{"formula": "(001) face of silicon (2×1 structure, rest of the surface covered with H)", "case": "band of the bend of SiH bonded to three Si (the lower in wavenumber of 2 such; one mode per cell) at the reacting site after the step BH3(g) → BH2* + H* (at neighbouring atoms of two dimers in one row (bare Si and bare Si)), 2.4 nm² per periodic cell", "xc": "DFT-PBEsol", "remark": "not checked against measurements; the product may have lower forms; rough, from few k-points", "infrared intensity (per cell, summed over both in-plane directions) [km/mol]": 140}
{"formula": "hydroxylated α-cristobalite SiO₂(101) (single silanols, 4.9 OH/nm²)", "case": "band of the Si-O stretch of OH bonded to Si (mixed with the bend of OH bonded to Si; motion of the slab's own bonds; 8 modes per cell) at the reacting site after the step O-MoOCl3* + H2O → O-MoOCl2(OH)* + HCl (earlier: MoOCl4 binds at O-H and loses Cl as HCl), 1.6 nm² per periodic cell", "xc": "r2SCAN+rVV10", "remark": "not checked against measurements; the product may have lower forms", "infrared intensity (per cell, field normal to the surface) [km/mol]": 290}
{"formula": "β-Si₃N₄(0001) with 6.0 NH₂/nm² and 6.0 NH/nm²", "case": "band of the symmetric Si-N stretch of NH bonded to two Si (mixed with the symmetric Si-C stretch of CH3 bonded to Si; rock of CH3 bonded to Si; one mode per cell) at the reacting site after the step N-H* + SiMe2(NMe2)2 → N-SiMe2(NMe2)* + HNMe2, 1.5 nm² per periodic cell", "xc": "r2SCAN+rVV10", "remark": "not checked against measurements; the product may have lower forms; less sure, as it couples to atoms that were held", "infrared intensity (per cell, field normal to the surface) [km/mol]": 2.0}
{"formula": "bare ruthenium (0001) substrate", "case": "band of the twist of NH2 bonded to two Ru (2 modes per cell) at the reacting site after the step N2H4 → NH2* + NH2* (N2H4 dissociates at its N-N bond), 1.0 nm² per periodic cell", "xc": "DFT-PBEsol", "remark": "not checked against measurements; the product may have lower forms", "infrared intensity (per cell, field normal to the surface) [km/mol]": 0.0}
{"formula": "hydroxylated α-Al₂O₃(0001) (15.3 bridging OH/nm²)", "case": "band of the O-H stretch of hydrogen-bonded OH bonded to two Al (2 modes per cell) at the reacting site after the step O-SiMe3* + TiCl4 → O-TiCl3* + SiMe3Cl (earlier: SiMe3(NMe2) binds at O-H and loses NMe2 as HNMe2), 1.4 nm² per periodic cell", "xc": "rev-vdW-DF2", "remark": "not checked against measurements; the product may have lower forms", "infrared intensity (per cell, field normal to the surface) [km/mol]": 78}
{"formula": "hydroxylated monoclinic HfO2(-111), with 2.3 terminal OH and 2.3 bridging OH per nm²", "case": "band of the O-H stretch of hydrogen-bonded OH bonded to two Hf (3 modes per cell) at the reacting site before the step O-H* + TiCl4 → O-TiCl3* + HCl, 1.3 nm² cell", "xc": "rev-vdW-DF2", "remark": "not checked against measurements", "infrared intensity (per cell, field normal to the surface) [km/mol]": 110}
{"formula": "amorphous InGaZnO4 with 6.9 OH per nm²", "case": "band of the bend of OH bonded to Ga (mixed with the bend of OH bonded to two Zn; one mode per cell) at the reacting site after the step O-H* + O-ZnEt* → (O)2Zn* + C2H6 (earlier: ZnEt2 binds at O-H and loses Et as C2H6), 1.2 nm² cell", "xc": "DFT-PBEsol", "remark": "not checked against measurements; one small patch, and a learned potential made the glass; the product may have lower forms", "infrared intensity (per cell, field normal to the surface) [km/mol]": 5.8}
{"formula": "bare Mo(110)", "case": "band of the symmetric W-C stretch of C bonded to O and W (mixed with the skeletal bend at C bonded to O and W; one mode per cell) at the reacting site after the step W(CO)6 → W(CO)5* + CO*, 1.1 nm² cell", "xc": "DFT-PBEsol", "remark": "not checked against measurements; the product may have lower forms", "infrared intensity (per cell, field normal to the surface) [km/mol]": 7.5}
{"formula": "Si₀.₅Ge₀.₅(100) with OH at each dimer's Si site and H at its Ge site, arranged on alternate sides of the dimer row", "case": "band of the C-H stretch of CH3 bonded to N (one mode per cell) at the reacting site after the step O-H* + Hf(NMe2)4 → O-Hf(NMe2)3* + HNMe2, 1.2 nm² per periodic cell", "xc": "DFT-PBEsol", "remark": "not checked against measurements; one random arrangement of the alloy; the product may have lower forms; rough, from few k-points", "infrared intensity (per cell, summed over both in-plane directions) [km/mol]": 3.0}